First-principles data

compound; space group; system; functional; remark; ionization potential [eV]
CsAuClF2; C2/m; (100) surface, 9.4 Å film; SCAN+rVV10; -; 6.09
ordered ZnSe0.5Te0.5; Cm, #8; (010) surface plane, 8.3 Å slab; r²SCAN; -; 5.69
Sc4GeTe4; C2/m, #12; (110) surface plane, 7.6 Å slab; HSE06; -; 4.98
ordered CdSe0.4Te0.6; Imm2, #44; (100) surface plane, 9.0 Å slab; r²SCAN; -; 5.72
Sc2S3; C2/c, #15; (010) surface plane, 10.8 Å slab; r2SCAN+D3(BJ); -; 6.11
Sn2GeSiO8; Imm2; (100) surface, 9.7 Å film; r²SCAN; -; 7.53
PbSn2Te3; Immm; (010) surface, 9.5 Å film; SCAN; -; 4.30
Ga5P2Sb3; R3m; (11-20) surface, 6.2 Å film; r²SCAN; -; 5.11
Ca3Zn2As4; C2/m, #12; (010) surface plane, 6.2 Å slab; r²SCAN; -; 3.52
RbSrCl2Br; P4/mbm; (101) surface, 4.7 Å film; r²SCAN; -; 6.96
perovskite YGaO3; Pnma; (001) surface, 10.5 Å film; LDA; -; 6.52
PbBrI; Pnma, #62; (100) surface plane, 8.7 Å slab; r²SCAN; -; 6.09
HfSe3; -; sheet; GGA-PBEsol; -; 5.17
Ga4N3As; Cm; (010) surface, 6.7 Å film; HSE06; -; 5.73
β-As2Te3; -; two-dimensional crystal, 1L; HISS+SOC; -; 5.18
Cs2NaVO4; P21/m, #11; (010) surface plane, 12.3 Å slab; r2SCAN+D3(BJ); -; 5.29
Mg2Pb3S3Se2; R3m, #160; (11-20) surface plane, 4.0 Å slab; r²SCAN; -; 5.49
ScCuSe2; -; (110) film, about 11 Å thick (on the ordered crystal's own axes), with S for the outermost Se; GGA-PBEsol; -; 5.14
HfSnS4; C2/c; sheet, 2 layers; HSE06+D3; -; 7.37
ordered WS1.5Se0.5; Pc, #7; two-dimensional crystal, 2-layer slab; vdW-DF3-opt2; doubtful; 5.06
Al2NP; R3m, #160; (11-20) surface plane, 5.2 Å slab; r²SCAN; -; 5.39
SrCu2Se2; P-3m1, #164; (11-20) surface plane, 4.1 Å slab; GGA-PBEsol; -; 3.87
KBiSTe; R3m, #160; (11-20) surface plane, 8.6 Å slab; HSE06; -; 4.89
HfNAt; -; sheet; GGA-PBEsol; -; 5.06